Computed values

| Formula | Symmetry | Case | Theory | Remark | Result |
|---|---|---|---|---|---|
| reaction tmeda* → CH3N(CH3)CH2CHN(CH3)CH3* + H* on Si-terminated NiSi2(111) | - | tmeda: tetramethylethylenediamine | RPBE//rev-vdW-DF2 | the barrier may be too low, as DFT didn't follow the whole path | transition-state energy relative to the gas-phase reactant 1.43 eV |
| AlOF (amorphous) | - | reaction Al* + 3 F* + SiBr4(g) → Al vacancy + AlF2Br(g) + SiFBr3(g) at a top Al atom (originally bonded to 4 F and 2 O), reconstructed surface, 1.39 nm² cell | rev-vdW-DF2//r²SCAN+rVV10 | r2SCAN+rVV10 missed its lab check on which materials etch; one site of one small amorphous model | energy change of the overall reaction per etched atom 4.43 eV |
| α-cristobalite SiO2(101) surface with 4.9 single silanol groups per nm² | - | band of the symmetric C-H stretch of CH3 bonded to In (2 modes per cell) at the reacting site after the step O-H* + InMe3 → O-InMe2* + CH4, supercell cross-section 1.6 nm² | PBEsol | not checked against measurements; the product may have lower forms; rough, from few k-points | integrated IR absorption intensity per cell, summed over both in-plane polarisations 7.9 km/mol |
| indium zinc oxide (amorphous, 1 In per 3 Zn) | - | In atom (bonded to 4 O; to 5 O without the defect; 2.28 Å from the defect) at an O vacancy (charge 0; the missing O was bonded to 2 In and 1 Zn; nearest metals Zn at 1.6 Å, In at 1.9 Å, In at 2.3 Å, Zn at 2.7 Å and Zn at 3.1 Å) | r²SCAN | such values missed their lab check, which had only other elements; a learned potential made the glass; it may ionize in a larger cell | ¹¹⁵In quadrupolar coupling constant C_Q 321 MHz; quadrupole asymmetry parameter η 0.72 |
| the reaction IrCl(CO)3* + SiCl3* → Ir(CO)3* + SiCl4* on Si-terminated IrSi(011) (axes b < a < c) | - | - | RPBE//rev-vdW-DF2 | the surface itself rearranges; only an estimate, as no saddle converged | energy barrier measured from the isolated adsorbed reactants 1.82 eV |
| Y-Tl compound Y3Tl5 | #63 | r²SCAN meta-GGA geometry, axes labelled c, a, b from longest to shortest | r²SCAN + SOC + Boltzmann transport with a constant mean free path | the same calculation in r2SCAN missed its lab check | effective carrier density derived from the magnitude of the averaged Hall coefficient at 295 K 3.10 ×10²² cm⁻³; μH/λ at 295 K (mean free path λ in nm) 0.725 cm²/Vs |
| Co(CH2CCH2)(CO)3 adsorbed on Co(0001) | - | - | rev-vdW-DF2 | - | length of the longest C-O bond within the adsorbed species 1.24 Å |
| gas-phase reaction BBr3(NHMe2) → BBr3 + HNMe2 | - | - | a collision-limit estimate on CCSD(T)//PBE0-D3(BJ) | not checked against measurements | common logarithm of an upper bound on the high-pressure-limit rate constant in s⁻¹ at 200 °C 2.4; common logarithm of an upper bound on the high-pressure-limit rate constant in s⁻¹ at 300 °C 5.3; common logarithm of an upper bound on the high-pressure-limit rate constant in s⁻¹ at 400 °C 7.3 |
| gas-phase oxygen transfer Ir(C2H4)Cp + N2O → IrO(C2H4)Cp + N2 | - | - | ωB97M-V//ωB97X-D3(BJ) | spin-contaminated | ratio of the Eckart tunneling-corrected to the uncorrected rate constant for the highest TS at 100 °C 5.1; ratio of the Eckart tunneling-corrected to the uncorrected rate constant for the highest TS at 200 °C 2.6; ratio of the Eckart tunneling-corrected to the uncorrected rate constant for the highest TS at 300 °C 1.9; ratio of the Eckart tunneling-corrected to the uncorrected rate constant for the highest TS at 400 °C 1.6 |
| C-type Y2O3 | - | Pd on the Y site, lattice site of multiplicity 8 and Wyckoff letter a, bonded to 6 O, bond lengths averaging 2.28 Å | HSE06 | a charge may not be stable; a further charge may be stable | most positive stable charge 1 e |
| H interstitial (H_i) near the interface, nitrided SiO2 on 4H-SiC polar faces | - | 1.2 Å into the amorphous SiO2 from interface 2, the C face, (000-1), of 4H-SiC against nitrided SiO2, bonded to 1 N at charge +1, bonded to 1 O at charge -1 | TASK | one site in one model; the H stays a proton, with its electrons on the stack's own atoms; its depth differs with its charge; the same calculation in HSE06 missed its lab check | defect effective U parameter centered on charge state 0 -0.13 eV |
| W native oxide, modeled as a-WO3 with 4.1 OH/nm² | - | reaction O-H* + Ru(EtCp)2 → O-Ru(EtCp)* + EtCpH (Ru(EtCp)2 = bis(ethylcyclopentadienyl)ruthenium) at a full inhibitor layer of (dimethylamino)trimethylsilane (bound by SiMe3(NMe2) + H* → SiC3H9* + C2H7N; 2.7 per nm²), simulation cell cross-section 1.46 nm² | rev-vdW-DF2//r²SCAN+rVV10 | not checked against measurements; a higher saddle may lie on the way; an unconfirmed saddle; one patch of a glass that a learned potential made | ETS relative to the separated reactants 3.00 eV; activation barrier relative to the adsorbed state 3.61 eV; ETS(inhibited) − ETS(uninhibited), each at its best site 2.99 eV |
| cubic diamond (C) | - | substitutional Au dopant, lowest formation energy configuration for each q | r²SCAN | - | one third of the trace of the isotropic elastic dipole tensor, Tr(P)/3, in the 0 charge state (positive if the defect expands the lattice) 44.5 eV |
| Si–N bond-breaking reaction between H2PO4⁻ and a cluster mimicking silicon nitride (Si(OH)3-N(SiH3)2) under aqueous conditions | - | with 3 extra explicit water molecules and 1 M etchant, via an associative route | ωB97M-V/SMD//B3LYP-D4 | this method missed its lab check | ΔG(separated reactants → product complex) at 25 °C -16.6 kJ mol⁻¹ |
| amorphous InGaZnO4 of low density (5.24 g/cm³) | - | O atom (neighbours Zn at 1.93 Å (which has 3 O), Zn at 1.97 Å (4 O), In at 2.11 Å (5 O), Zn at 2.26 Å (4 O); 3.2 Å from the defect) at interstitial H (charge -1; as H on metal; nearest metals Zn at 1.7 Å, Zn at 1.8 Å, In at 3.1 Å, In at 3.4 Å and Zn at 3.7 Å) | LAK on r²SCAN geometries | such values missed their lab check; a learned potential made the glass; the structure isn't a minimum in HSE06; usually not the lowest form at this charge; includes a lasting rearrangement of the glass | C_Q(¹⁷O) -2.25 MHz; quadrupole asymmetry parameter η 0.74 |
| amorphous MoO3 with 4.1 OH per nm² (a model of molybdenum's native oxide) | - | HfCl4 adsorbed on a full inhibitor layer of acetic acid (bound by AcOH + OH* → C2H3O2* + H2O; 4.1 per nm²), 1.46 nm² cell | optB88-vdW//r²SCAN+rVV10 | not checked against measurements; a structure isn't fully relaxed; includes a rearrangement of the surface; one patch of a glass that a learned potential made; the reference layer relaxed to a lower form | molecular ΔE_ads (negative for binding) -1.25 eV |
| the reaction Ti(CH3)Cl3(g) + 4 SiH2I2(g) → TiSi2(s) + 3/2 SiCl2(g) + 1/2 SiI2(g) + CH4(g) + 7 HI(g) | - | - | CCSD(T) with measured sublimation enthalpies and rev-vdW-DF2's formation energy of the solid | - | ΔH(298 K) of reaction 5.51 eV |
| amorphous Ga-Zn oxide (Ga:Zn = 5:1) | - | O atom (neighbours Ga at 1.84 Å (which has 4 O), Ga at 1.85 Å (3 O), Zn at 2.08 Å (4 O); 2.9 Å from the defect) at an O vacancy (charge +1; the missing O was bonded to 2 Ga and 1 Zn; nearest metals Ga at 1.9 Å, Ga at 2.0 Å, Zn at 2.5 Å, Ga at 3.0 Å and Ga at 3.2 Å) | r²SCAN | a learned potential made the glass; this form is never the stable one in HSE06 | spin-up minus spin-down s-electron count in the atomic PAW sphere 0.009 electrons; p spin population ρp inside the atom's PAW sphere 0.098 electrons |
| H atom loss from gaseous TiHCl2 to form TiCl2 | - | - | CCSD(T)//ωB97X-D3(BJ) | not checked against measurements | D_0 2.51 eV |
| the gas-phase dissociative ionization e⁻ + InMe(OH) → InMe + OH⁺ + 2 e⁻ | - | - | B2GP-PLYP-D3(BJ)//ωB97X-D3(BJ) | not checked against measurements | minimum energy thermochemically required for the reaction at 0 K 15.34 eV |
| bulk HfO2 | P21/c | etch reaction HfO2(s) + 4 CF3COOH(g) → Hf(CF3COO)4(g) + 2 H2O(g) | rev-vdW-DF2//r²SCAN+rVV10 | only r2SCAN+rVV10 has a lab check's verdict | energy change of the overall reaction per etched atom 0.65 eV |
| AlN (aluminum nitride) | - | interstitial O, charge state 0, orientational average | PBEsol (partly with r²SCAN force constants) + T-matrix and Boltzmann transport | the same calculation in r2SCAN missed its lab check | n_defect for a 10% reduction in κL at 300 K 8.5e+18 per cm³; n_defect for a 50% reduction in κL at 300 K 1.3e+20 per cm³ |
| zincblende CdS | #216 | N on the S site | DD-RSH-CAM | this charge state isn't settled | d_min(N–S), q = +3 1.56 Å; Δr(N) from the lattice site, q = +3 1.05 Å; d_min(N–S), q = +2 1.66 Å; Δr(N) from the lattice site, q = +2 1.29 Å; d_min(N–Cd), q = 0 2.24 Å; Δr(N) from the lattice site, q = 0 0.11 Å |
| H atom loss from gaseous CH2FCHF2 to form CHF2CHF | - | parent molecule: 1,1,2-trifluoroethane | B2GP-PLYP-D3(BJ)//ωB97X-D3(BJ) | not checked against measurements | D_0 4.20 eV |
| insertion channel of the gas-phase SiH2 + RuOF4 reaction leading to RuO(SiH2F)F3 | - | - | PW6B95-D3(BJ)//ωB97X-D3(BJ) | the same calculation in ωB97M-V missed its lab check on transition metals' reaction enthalpies; a species has a lower, rearranged form | H(products) − H(reactants) at 298 K -455.1 kJ mol⁻¹ |
| cubic ZrH2 | - | relaxed using the r2SCAN functional | PBEsol | the lattice has imaginary phonons at 295 K in one or more functionals | average carrier speed at the Fermi level 2.77 ×10⁵ m/s |
| the aqueous oxidation of the Ge-H bond of Ge(SiH3)2F-H (a cluster model of SiGe) by H2O2 | - | 3 further explicit waters, etchant at 1 mol/L, multistep oxidation | r²SCAN-D4/SMD//B3LYP-D4 | this method missed its lab check; the change with temperature is unreliable; ωB97M-V's barriers for Ge and SiGe are far above those from measured etch rates | log10 of the pseudo-first-order Eyring rate constant per bond in s⁻¹ at 80 °C and 1 mol/L etchant -3.1 |
| N-terminated ε-TaN(10-11) with an adsorbed layer of CH3 | - | cell cross-section 1.12 nm^2 | rev-vdW-DF2 | at best metastable in rev-vdW-DF2; a forced packing, past saturation | electron work function at a surface coverage of 14.3 nm⁻² 3.72 eV; mean Bader partial charge summed over each adsorbate, at 14.3 adsorbates per square nanometer -0.21 e |
| pair of neutral Pd and W atoms in vacuum | - | lowest state found, repulsive part of V(R), classical collision of moving W with stationary Pd, lab-frame projectile energy | scalar-relativistic r²SCAN | not checked against measurements | nuclear stopping cross section at 273 eV 620 eV Å²; nuclear stopping cross section at 818 eV 1250 eV Å²; nuclear stopping cross section at 2727 eV 2500 eV Å²; nuclear stopping cross section at 8182 eV 4250 eV Å² |
| Al(Me-amd)(CH3)* → Al(CH3)* + Me-amd* on Al/Sc-terminated Al3Sc(111) | - | Me-amd: N,N'-dimethylacetamidinate | harmonic transition-state theory on optB88-vdW//rev-vdW-DF2 | the same calculation in rev-vdW-DF2 missed its lab check on barriers; DFT didn't follow the whole path | base-10 logarithm of the forward reaction rate constant in s⁻¹ at 200 °C 8.0; base-10 logarithm of the forward reaction rate constant in s⁻¹ at 300 °C 8.7; base-10 logarithm of the forward reaction rate constant in s⁻¹ at 400 °C 9.1; log10 of the reverse reaction rate per site in s⁻¹ at unit coverages and 300 °C 9.5 |
| the gas-phase ion-pair formation e⁻ + RhOCl2 → RhCl2⁺ + O⁻ + e⁻ | - | - | B2GP-PLYP-D3(BJ)//ωB97X-D3(BJ) | not checked against measurements; a ground state's spin is unsure | minimum energy thermochemically required for the reaction at 0 K 12.57 eV |
| H-terminated Ge(100)-(2×1) (one H per dimer atom) | - | etch step (*Ge)2(*GeH)GeH + H2O(g) → (*Ge)2GeH(OH) + *GeH2 (H2O breaking the Ge-Ge dimer bond), supercell cross-section 1.28 nm² | HSE06-D3(BJ)//r²SCAN+rVV10 | not checked against measurements | adsorption energy of the pre-reaction complex (negative if exothermic) -0.18 eV; product energy minus the sum of the isolated reactant energies 0.12 eV |